Computed values

HSE06 band edges on the r²SCAN+rVV10 line-up predicts that a shorted capacitor of tetragonal (P4mm) BaTiO3 (001) between Pt(001) electrodes (17 cation planes thick, ending in BaO, at -2% biaxial strain, fcc Pt strained to fit the film, abrupt single-domain model) (remark: this method missed its lab check) has an n-type SBH (polarization away from the interface) of 0.83 eV, an electron SBH at the interface on the head side of the polarization vector of 1.30 eV, a p-type SBH (polarization away from the interface) of 2.58 eV and a hole SBH at the interface on the head side of the polarization vector of 2.11 eV. LDA on r²SCAN+rVV10 geometries gives a shorted capacitor of polar (Pca21) HfO2 (001) between TaN(001) electrodes (8 cation planes thick, rock-salt TaN strained to fit the film, abrupt single-domain model, polarization counted from cubic fluorite) (remark: the same calculation in HSE06 missed its lab check; the electrode is strained by up to 6.4%; an electrode reconstructed) an n-type SBH (polarization away from the interface) of 1.52 eV, an electron SBH at the interface on the head side of the polarization vector of 0.84 eV, a p-type SBH (polarization away from the interface) of 2.74 eV and a hole SBH at the interface on the head side of the polarization vector of 3.42 eV. PBEsol with a finer k-mesh on r²SCAN+rVV10 geometries predicts that a polar tetragonal (P4mm) PbTiO<sub>3</sub>(001) slab between the (001) faces of two short-circuited platinum electrodes (17 cation planes thick, ending in PbO, fcc Pt strained to fit the film, abrupt single-domain model, with Sr in place of all the outermost cations at its top interface, polarized toward the top interface) (remark: the same calculation in HSE06 missed its lab check; carriers spilled into the film in r2SCAN+rVV10, so barriers and fields reflect a pinned band edge, not the interface) has an n-type SBH (polarization away from the interface) of 0.98 eV, an electron SBH at the interface on the head side of the polarization vector of -0.21 eV, a p-type SBH (polarization away from the interface) of 0.65 eV and a hole SBH at the interface on the head side of the polarization vector of 1.85 eV. TASK on r²SCAN+rVV10 geometries gives a shorted capacitor of polar (Pca21) Hf0.5Zr0.5O2 (001) between Mo(110) electrodes (8 cation planes thick, ordered alloy, bcc Mo strained to fit the film, abrupt single-domain model, polarization counted from cubic fluorite, with Al in place of all the outermost cations and 1/2 O removed for each outermost cation at its top interface, polarized toward the top interface) (remark: the same calculation in HSE06 missed its lab check) an n-type SBH (polarization away from the interface) of 1.85 eV, an electron SBH at the interface on the head side of the polarization vector of 1.15 eV, a p-type SBH (polarization away from the interface) of 3.47 eV and a hole SBH at the interface on the head side of the polarization vector of 4.17 eV. PBEsol on r²SCAN+rVV10 geometries gives a shorted capacitor of monoclinic (P21/c) Hf0.5Zr0.5O2 (001) between W(110) electrodes (8 cation planes thick, ordered alloy, clamped to the polar phase's lattice, twofold axis a along the polar phase's long axis, bcc W strained to fit the film, abrupt single-domain model) (remark: the same calculation in HSE06 missed its lab check) a (φ<sub>n</sub>,top + φ<sub>n</sub>,bottom)/2 of 0.82 eV and a mean VBO of the two electrode interfaces (E<sub>F</sub> − E<sub>V</sub>) of 2.95 eV. r²SCAN+rVV10 gives a shorted capacitor of tetragonal (P4mm) PbZr0.5Ti0.5O3 (001) between IrO2-ended SrIrO3(001) electrodes (17 cation planes thick, ending in PbO, ordered alloy, cubic perovskite SrIrO3 strained to fit the film, abrupt single-domain model) (remark: the same calculation in HSE06 missed its lab check; sensitive to spin) an n-type SBH (polarization away from the interface) of 2.02 eV, an electron SBH at the interface on the head side of the polarization vector of 0.81 eV, a p-type SBH (polarization away from the interface) of 0.80 eV and a hole SBH at the interface on the head side of the polarization vector of 2.01 eV. r²SCAN+rVV10 gives a metal–ferroelectric–metal stack (P4mm BaTiO<sub>3</sub> (001) film, TiC (001) electrodes, short-circuited) (17 cation planes thick, ending in BaO, rock-salt TiC strained to fit the film, abrupt single-domain model) (remark: the same calculation in HSE06 missed its lab check; the electrode is strained by up to 8.2%; carriers spilled into the film in r2SCAN+rVV10, so barriers and fields reflect a pinned band edge, not the interface) an n-type SBH (polarization away from the interface) of -0.21 eV, an electron SBH at the interface on the head side of the polarization vector of 0.10 eV, a p-type SBH (polarization away from the interface) of 2.44 eV and a hole SBH at the interface on the head side of the polarization vector of 2.14 eV. HSE06 band edges on the r²SCAN+rVV10 line-up predicts that the short-circuited WN(0001)/Pca2_1-Hf<sub>0.5</sub>Zr<sub>0.5</sub>O<sub>2</sub>(001)/WN(0001) heterostructure with each electrode terminated by its N plane (idealized single-domain stack with sharp interfaces, ordered alloy film of 8 cation planes, its in-plane lattice imposed on WN (NiAs prototype), polarization taken as the change from cubic fluorite) (remark: this method missed its lab check; the electrode is strained by up to 7.2%; the relaxation didn't fully converge; an electrode reconstructed) has an n-type SBH (polarization away from the interface) of 1.78 eV, an electron SBH at the interface on the head side of the polarization vector of 3.26 eV, a p-type SBH (polarization away from the interface) of 4.03 eV and a hole SBH at the interface on the head side of the polarization vector of 2.55 eV. RPBE on r²SCAN+rVV10 geometries gives a short-circuited Pt(111)/wurtzite Al<sub>0.67</sub>Sc<sub>0.33</sub>N(0001)/Pt(111) capacitor (8 cation planes thick, ordered alloy with zigzag chains of the rarer cation, fcc Pt strained to fit the film, single domain, with 1 N added for each outermost cation at its top interface, polarized away from the top interface) (remark: the same calculation in HSE06 missed its lab check; an interface reacted) an n-type SBH (polarization away from the interface) of 2.01 eV, an electron SBH at the interface on the head side of the polarization vector of 1.89 eV, a p-type SBH (polarization away from the interface) of 0.92 eV and a hole SBH at the interface on the head side of the polarization vector of 1.04 eV. HSE06 band edges on the r²SCAN+rVV10 line-up gives a polar tetragonal (P4mm) PbTiO<sub>3</sub>(001) slab between the (001) faces of two short-circuited iridium electrodes (17 cation planes thick, ending in PbO, fcc Ir strained to fit the film, abrupt single-domain model) (remark: this method missed its lab check) an n-type SBH (polarization away from the interface) of 1.29 eV, an electron SBH at the interface on the head side of the polarization vector of 1.49 eV, a p-type SBH (polarization away from the interface) of 1.67 eV and a hole SBH at the interface on the head side of the polarization vector of 1.46 eV. RPBE on r²SCAN+rVV10 geometries gives a polar tetragonal (P4mm) KNbO<sub>3</sub>(001) slab between the (001) faces of two short-circuited aluminum electrodes (17 cation planes thick, ending in NbO2, fcc Al strained to fit the film, abrupt single-domain model) (remark: the same calculation in HSE06 missed its lab check; sensitive to the k-mesh; carriers spilled into the film in r2SCAN+rVV10, so barriers and fields reflect a pinned band edge, not the interface) an n-type SBH (polarization away from the interface) of -0.37 eV, an electron SBH at the interface on the head side of the polarization vector of -0.35 eV, a p-type SBH (polarization away from the interface) of 2.01 eV and a hole SBH at the interface on the head side of the polarization vector of 1.99 eV. TASK on r²SCAN+rVV10 geometries gives a shorted capacitor of wurtzite Al0.67Sc0.33N (0001) on Ti-ended TiN(111) and under Al(111) (8 cation planes thick, ordered alloy with zigzag chains of the rarer cation, rock-salt TiN and fcc Al strained to fit the film, abrupt single-domain model, polarized toward the top interface) (remark: the same calculation in HSE06 missed its lab check; the bottom electrode is strained by up to 5.6%) an n-type SBH (polarization away from the interface) of 0.86 eV, an electron SBH at the interface on the head side of the polarization vector of 1.50 eV, a p-type SBH (polarization away from the interface) of 3.10 eV and a hole SBH at the interface on the head side of the polarization vector of 2.46 eV. RPBE on r²SCAN+rVV10 geometries predicts that the Pd/o-ZrO<sub>2</sub>/Pd stack in short circuit ((001)-oriented Pca2_1 film, (111)-oriented metal) (8-cation-layer monodomain film, abrupt interfaces, face-centered cubic palladium strained to match, cubic fluorite as the polarization reference) (remark: the same calculation in HSE06 missed its lab check; the electrode is strained by up to 5.9%) has an n-type SBH (polarization away from the interface) of 2.05 eV, an electron SBH at the interface on the head side of the polarization vector of 2.35 eV, a p-type SBH (polarization away from the interface) of 1.88 eV and a hole SBH at the interface on the head side of the polarization vector of 1.58 eV. HSE06 band edges on the r²SCAN+rVV10 line-up predicts that the short-circuited RuO<sub>2</sub>(100)/Pca2_1-ZrO<sub>2</sub>(001)/RuO<sub>2</sub>(100) heterostructure with each electrode terminated by its O plane (8 cation planes thick, rutile RuO2 strained to fit the film, abrupt single-domain model, polarization counted from cubic fluorite, polarity named as it started) (remark: this method missed its lab check; the film's middle turned into the tetragonal phase; an electrode reconstructed; sensitive to spin) has an n-type SBH (polarization away from the interface) of 3.16 eV, an electron SBH at the interface on the head side of the polarization vector of 3.22 eV, a p-type SBH (polarization away from the interface) of 2.60 eV and a hole SBH at the interface on the head side of the polarization vector of 2.54 eV. RPBE on r²SCAN+rVV10 geometries predicts that the Ru/o-Hf<sub>0.5</sub>Zr<sub>0.5</sub>O<sub>2</sub>/Ru stack in short circuit ((111)-oriented Pca2_1 film, (0001)-oriented metal) (6 cation planes thick, ordered alloy, hcp Ru strained to fit the film, abrupt single-domain model, polarization counted from cubic fluorite, with Y in place of all the outermost cations and 1/2 O removed for each outermost cation at its top interface, polarized toward the top interface) (remark: the same calculation in HSE06 missed its lab check) has an n-type SBH (polarization away from the interface) of 1.58 eV, an electron SBH at the interface on the head side of the polarization vector of 1.86 eV, a p-type SBH (polarization away from the interface) of 2.49 eV and a hole SBH at the interface on the head side of the polarization vector of 2.21 eV. self-consistent HSE06 on r²SCAN+rVV10 geometries gives a shorted capacitor of wurtzite GaN (0001) between Nb-ended NbN(111) electrodes (8 cation planes thick, rock-salt NbN strained to fit the film, single domain) (remark: the same calculation in HSE06 missed its lab check; an interface reacted; a band edge is near the Fermi level in r2SCAN+rVV10, so carriers may spill into the film; in GaN, electron barriers came out too high and hole barriers too low; a hybrid is unreliable in the metal) an n-type SBH (polarization away from the interface) of 1.00 eV, an electron SBH at the interface on the head side of the polarization vector of 0.62 eV, a p-type SBH (polarization away from the interface) of 2.28 eV and a hole SBH at the interface on the head side of the polarization vector of 2.65 eV. PBEsol with a finer k-mesh on r²SCAN+rVV10 geometries gives a shorted capacitor of wurtzite Al0.67Sc0.33N (0001) between TiN(001) electrodes (8 cation planes thick, ordered alloy with zigzag chains of the rarer cation, rock-salt TiN strained to fit the film, abrupt single-domain model) (remark: the same calculation in HSE06 missed its lab check; the electrode is strained by up to 5.6%; a band edge is near the Fermi level in r2SCAN+rVV10, so carriers may spill into the film) an n-type SBH (polarization away from the interface) of 0.92 eV, an electron SBH at the interface on the head side of the polarization vector of 0.02 eV, a p-type SBH (polarization away from the interface) of 1.59 eV and a hole SBH at the interface on the head side of the polarization vector of 2.49 eV. PBEsol on r²SCAN+rVV10 geometries gives a shorted capacitor of tetragonal (P4mm) PbTiO3 (001) between SrO-ended SrMoO3(001) electrodes (17 cation planes thick, ending in TiO2, cubic perovskite SrMoO3 strained to fit the film, abrupt single-domain model) (remark: the same calculation in HSE06 missed its lab check; sensitive to the k-mesh; carriers spilled into the film in r2SCAN+rVV10, so barriers and fields reflect a pinned band edge, not the interface) an n-type SBH (polarization away from the interface) of 0.44 eV, an electron SBH at the interface on the head side of the polarization vector of -0.55 eV, a p-type SBH (polarization away from the interface) of 1.17 eV and a hole SBH at the interface on the head side of the polarization vector of 2.16 eV. RPBE on r²SCAN+rVV10 geometries gives a short-circuited TaN(111)/Ga<sub>0.67</sub>Sc<sub>0.33</sub>N(0001)/TaN(111) capacitor with a wurtzite film and Ta-terminated electrodes (monodomain film with 8 cation planes, chemically ordered with the minority cation in zigzag chains, lattice mismatch taken up by straining the rocksalt TaN) (remark: the same calculation in HSE06 missed its lab check; the electrode is strained by up to 6.5%; an interface reacted) an n-type SBH (polarization away from the interface) of 1.62 eV, an electron SBH at the interface on the head side of the polarization vector of 0.94 eV, a p-type SBH (polarization away from the interface) of 1.51 eV and a hole SBH at the interface on the head side of the polarization vector of 2.19 eV. RPBE on r²SCAN+rVV10 geometries predicts that a metal–ferroelectric–metal stack (P4mm PbTiO<sub>3</sub> (001) film, TiN (001) electrodes, short-circuited) (17 cation planes thick, ending in TiO2, rock-salt TiN strained to fit the film, abrupt single-domain model) (remark: the same calculation in HSE06 missed its lab check; the electrode is strained by up to 8.1%; sensitive to the k-mesh; carriers spilled into the film in r2SCAN+rVV10, so barriers and fields reflect a pinned band edge, not the interface) has an n-type SBH (polarization away from the interface) of -0.02 eV, an electron SBH at the interface on the head side of the polarization vector of -0.44 eV, a p-type SBH (polarization away from the interface) of 1.70 eV and a hole SBH at the interface on the head side of the polarization vector of 2.12 eV. spin-polarized r²SCAN+rVV10 on geometries relaxed without spin gives a shorted capacitor of tetragonal (P4mm) PbTiO3 (001) between VN(001) electrodes (17 cation planes thick, ending in PbO, rock-salt VN strained to fit the film, abrupt single-domain model) (remark: the same calculation in HSE06 missed its lab check; the electrode is strained by up to 5.3%; carriers spilled into the film in r2SCAN+rVV10, so barriers and fields reflect a pinned band edge, not the interface) an n-type SBH (polarization away from the interface) of -0.10 eV, an electron SBH at the interface on the head side of the polarization vector of -0.03 eV, a p-type SBH (polarization away from the interface) of 2.16 eV and a hole SBH at the interface on the head side of the polarization vector of 2.08 eV. HSE06 band edges on the r²SCAN+rVV10 line-up gives a polar tetragonal (P4mm) PbTiO<sub>3</sub>(001) slab between the (001) faces of two short-circuited rhodium electrodes (17 cation planes thick, ending in PbO, fcc Rh strained to fit the film, abrupt single-domain model) (remark: this method missed its lab check) an n-type SBH (polarization away from the interface) of 1.50 eV, an electron SBH at the interface on the head side of the polarization vector of 1.27 eV, a p-type SBH (polarization away from the interface) of 1.45 eV and a hole SBH at the interface on the head side of the polarization vector of 1.68 eV. PBEsol with a finer k-mesh on r²SCAN+rVV10 geometries predicts that a shorted MFM capacitor with a Pca21 Hf<sub>0.5</sub>Zr<sub>0.5</sub>O<sub>2</sub>(001) ferroelectric layer and SrVO<sub>3</sub>(001) electrodes (VO<sub>2</sub> termination) (8 cation planes thick, ordered alloy, cubic perovskite SrVO3 strained to fit the film, abrupt single-domain model, polarization counted from cubic fluorite) (remark: the same calculation in HSE06 missed its lab check; the electrode is strained by up to 6.8%; an electrode reconstructed; sensitive to spin) has an n-type SBH (polarization away from the interface) of 2.32 eV, an electron SBH at the interface on the head side of the polarization vector of 2.40 eV, a p-type SBH (polarization away from the interface) of 1.72 eV and a hole SBH at the interface on the head side of the polarization vector of 1.65 eV. RPBE on r²SCAN+rVV10 geometries gives the Pd/o-Hf<sub>0.5</sub>Zr<sub>0.5</sub>O<sub>2</sub>/Pd stack in short circuit ((001)-oriented Pca2_1 film, (111)-oriented metal) (t<sub>FE</sub> = 8 cation layers, ordered alloy, Pd (FCC) strained to match the FE, single domain, abrupt metal/FE interfaces, P = 0 for cubic fluorite) (remark: the same calculation in HSE06 missed its lab check; the electrode is strained by up to 5.4%) an n-type SBH (polarization away from the interface) of 2.24 eV, an electron SBH at the interface on the head side of the polarization vector of 2.54 eV, a p-type SBH (polarization away from the interface) of 1.92 eV and a hole SBH at the interface on the head side of the polarization vector of 1.62 eV. PBEsol with a finer k-mesh on r²SCAN+rVV10 geometries predicts that FE BaTiO<sub>3</sub> (tetragonal, P4mm, (001) orientation) between the Ru-terminated faces of two RuAl(001) electrodes shorted together (monodomain ferroelectric of 17 cation planes with TiO<sub>2</sub> terminations, CsCl-type RuAl epitaxially strained to it, atomically sharp interfaces) (remark: the same calculation in HSE06 missed its lab check; the electrode is strained by up to 5.9%; carriers spilled into the film in r2SCAN+rVV10, so barriers and fields reflect a pinned band edge, not the interface) has an n-type SBH (polarization away from the interface) of 0.41 eV, an electron SBH at the interface on the head side of the polarization vector of -0.12 eV, a p-type SBH (polarization away from the interface) of 1.40 eV and a hole SBH at the interface on the head side of the polarization vector of 1.93 eV. RPBE on r²SCAN+rVV10 geometries gives a short-circuited TiN(111)/Ga<sub>0.67</sub>Sc<sub>0.33</sub>N(0001)/TiN(111) capacitor with a wurtzite film and N-terminated electrodes (single-domain film of 8 cation layers, zigzag-chain ordering of the minority cation, abrupt interfaces, rocksalt TiN coherently strained to the film) (remark: the same calculation in HSE06 missed its lab check) an n-type SBH (polarization away from the interface) of 2.61 eV, an electron SBH at the interface on the head side of the polarization vector of 2.04 eV, a p-type SBH (polarization away from the interface) of 0.53 eV and a hole SBH at the interface on the head side of the polarization vector of 1.10 eV. HSE06 band edges on the r²SCAN+rVV10 line-up gives a short-circuited ZrN(111)/Al<sub>0.67</sub>Sc<sub>0.33</sub>N(0001)/ZrN(111) capacitor with a wurtzite film and Zr-terminated electrodes (single-domain film of 8 cation layers, zigzag-chain ordering of the minority cation, abrupt interfaces, rocksalt ZrN coherently strained to the film) (remark: this method missed its lab check) an n-type SBH (polarization away from the interface) of 1.14 eV, an electron SBH at the interface on the head side of the polarization vector of 0.70 eV, a p-type SBH (polarization away from the interface) of 2.98 eV and a hole SBH at the interface on the head side of the polarization vector of 3.42 eV. PBEsol on r²SCAN+rVV10 geometries predicts that the short-circuited Ni/o-ZrO<sub>2</sub>/Ni heterostructure (polar Pca2_1 phase, all layers (111)-oriented) (6-cation-layer monodomain film, abrupt interfaces, face-centered cubic nickel strained to match, cubic fluorite as the polarization reference) (remark: the same calculation in HSE06 missed its lab check) has an n-type SBH (polarization away from the interface) of 1.30 eV, an electron SBH at the interface on the head side of the polarization vector of 1.34 eV, a p-type SBH (polarization away from the interface) of 2.52 eV and a hole SBH at the interface on the head side of the polarization vector of 2.47 eV. PBEsol on r²SCAN+rVV10 geometries predicts that a shorted capacitor of wurtzite Al0.67Sc0.33N (0001) between Mo(110) electrodes (8 cation planes thick, ordered alloy with zigzag chains of the rarer cation, bcc Mo strained to fit the film, abrupt single-domain model, with 1 N added for each outermost cation at its top interface, polarized toward the top interface) (remark: the same calculation in HSE06 missed its lab check) has an n-type SBH (polarization away from the interface) of 0.88 eV, an electron SBH at the interface on the head side of the polarization vector of 1.75 eV, a p-type SBH (polarization away from the interface) of 2.04 eV and a hole SBH at the interface on the head side of the polarization vector of 1.17 eV. r²SCAN+rVV10 predicts that a shorted capacitor of polar (Pca21) HfO2 (001) between Ir(111) electrodes (8 cation planes thick, fcc Ir strained to fit the film, abrupt single-domain model, polarization counted from cubic fluorite) (remark: the same calculation in HSE06 missed its lab check; the electrode is strained by up to 6.4%) has an n-type SBH (polarization away from the interface) of 2.89 eV, an electron SBH at the interface on the head side of the polarization vector of 2.93 eV, a p-type SBH (polarization away from the interface) of 2.07 eV and a hole SBH at the interface on the head side of the polarization vector of 2.03 eV. r²SCAN+rVV10 gives a short-circuited ZrN(111)/GaN(0001)/ZrN(111) capacitor with a wurtzite film and N-terminated electrodes (thickness 8 cation planes, B1-ZrN strained in plane to the ferroelectric, atomically sharp interfaces, monodomain) (remark: the same calculation in HSE06 missed its lab check; carriers spilled into the film in r2SCAN+rVV10, so barriers and fields reflect a pinned band edge, not the interface; in GaN, electron barriers came out too high and hole barriers too low) an n-type SBH (polarization away from the interface) of -0.52 eV, an electron SBH at the interface on the head side of the polarization vector of 0.64 eV, a p-type SBH (polarization away from the interface) of 2.83 eV and a hole SBH at the interface on the head side of the polarization vector of 1.67 eV. TASK on r²SCAN+rVV10 geometries gives a short-circuited Al(111)/wurtzite AlN(0001)/Al(111) capacitor (ferroelectric: 10 cation layers, single domain, electrodes: FCC Al strained to the ferroelectric, interfaces: abrupt) (remark: the same calculation in HSE06 missed its lab check; an electrode reconstructed) an n-type SBH (polarization away from the interface) of 2.98 eV, an electron SBH at the interface on the head side of the polarization vector of 3.12 eV, a p-type SBH (polarization away from the interface) of 3.03 eV and a hole SBH at the interface on the head side of the polarization vector of 2.89 eV.